The (110) surface of Nb5IrRh4 in P4/mmm (4.0 Å film) was studied in hybrid DFT (HSE06), where its calculated band gap equals 0.00 eV.
Within DFT (r2SCAN), CrV in #74 is found to have a calculated band gap of 0.00 eV.
Within hybrid DFT (HSE06), a (10-10) slab of CGaV2 in #194 (12.6 Å slab) is found to have a calculated band gap of 0.00 eV.
Within DFT (PBEsol), Co3Ir3TaW in #38 is found to have a calculated band gap of 0.00 eV.